DFT results

## the intermediate in the aqueous cleavage of the Nb-O bond of NbO(OH)2-ONbO(OH)2 (a cluster model of Nb2O5) by F⁻, 3 further explicit waters, etchant at 1 mol/L, a path on which the metal first binds the new group; at this point: with the bond whole and a new group other than water on the metal
ωB97M-V/SMD//B3LYP-D4 results
Nb-O Wiberg bond order (bond to the leaving group): 0.54
intrinsic atomic orbital charge on the central Nb: 1.83 e
intrinsic atomic orbital charge on the leaving O: -0.83 e
Nb-F Wiberg bond order (new bond): 0.56

## third intermediate in the aqueous cleavage of the Nb-O bond of NbO(OH)2-ONbO(OH)2 (a cluster model of Nb2O5) by H2O2 (keeping its O-O bond), 3 further explicit waters, etchant at 1 mol/L, a path on which the metal first binds the new group; at this point: with the bond whole and a new group other than water on the metal
ωB97M-V/SMD//B3LYP-D4 results
Nb-O Wiberg bond order (bond to the leaving group): 0.13
intrinsic atomic orbital charge on the central Nb: 1.79 e
intrinsic atomic orbital charge on the leaving O: -0.79 e

## TS2 structure on the Nb–O cleavage pathway of NbO(OH)₂-ONbO(OH)₂ (a molecular model of Nb₂O₅) reacting with H₃PO₄ in water, 3 further explicit waters, etchant at 1 mol/L, a path on which the metal first binds the new group; at this point: H transfer
ωB97M-V/SMD//B3LYP-D4 results
Nb-O Wiberg bond order (bond to the leaving group): 0.81
intrinsic atomic orbital charge on the central Nb: 1.82 e
intrinsic atomic orbital charge on the leaving O: -0.80 e

## first transition state in the aqueous cleavage of the Nb-O bond of NbO(OH)2-ONbO(OH)2 (a cluster model of Nb2O5) by H2O2 (keeping its O-O bond), 3 further explicit waters, etchant at 1 mol/L, a path on which the metal first binds the new group; at this point: Nb-O forms
ωB97M-V/SMD//B3LYP-D4 results
Nb-O Wiberg bond order (bond to the leaving group): 0.44
intrinsic atomic orbital charge on the central Nb: 1.88 e
intrinsic atomic orbital charge on the leaving O: -0.81 e
Nb-O Wiberg bond order (forming bond): 0.04